- SrLaTe₂ (space group R3̄m, no. 166): GGA-PBE volume 35.6 Å³ per atom
- Na₂AuH₃ (space group R3̄m, no. 166): GGA-PBE volume 14.7 Å³ per atom
- Rb₃SrLa₃Se₇ (space group R3m, no. 160): r2SCAN+rVV10 theoretical density 4.67 g/cm^3, E_compound − E_competing phases 31 meV/atom, cohesive energy Ec 4.67 eV/atom
- ytterbium disilicide (space group P6/mmm, no. 191): r²SCAN volume 18.3 Å³ per atom
- Cs₂NiAs₂ (space group Cmcm, no. 63): HSE calculated VBM–CBM gap 1.57 eV
- Ac₂Ir₂In (space group P4/mbm, no. 127): r²SCAN formation energy per atom -0.60 eV/atom
- CuPuO₂(OH)₄·2H₂O (space group P1, no. 1): r2SCAN+rVV10 largest site-resolved magnetic moment 1.76 Bohr magnetons, magnetization 0.00 T, E(lowest non-FM order) − E(FM) -2 meV per magnetic atom
- BaIrN (space group P6₃/mmc, no. 194): r2SCAN+rVV10 volume 25.8 Å³ per atom
- Hf₂Ag₇ (space group I4/mmm, no. 139): r²SCAN theoretical density 11.15 g/cm^3, E_compound − E_competing phases 29 meV/atom, cohesive energy Ec 3.67 eV/atom, N(EF) 0.30 per eV per atom
- hexagonal perovskite barium vanadium sulfide: r²SCAN largest site-resolved magnetic moment 1.12 Bohr magnetons, magnetization 0.10 T, magnitude of the spin polarisation of the Fermi-level density of states 97 %, E(lowest non-FM order) − E(FM) 9 meV per magnetic atom
- Li₅BiI₂ (space group P6₃mc, no. 186): r2SCAN+rVV10 theoretical density 3.77 g/cm^3, cohesive energy Ec 2.65 eV/atom
- Na₂RuNbO₆ (space group C2/m, no. 12): r²SCAN theoretical density 4.92 g/cm^3, E_compound − E_competing phases 14 meV/atom, cohesive energy Ec 5.25 eV/atom, N(EF) 0.04 per eV per atom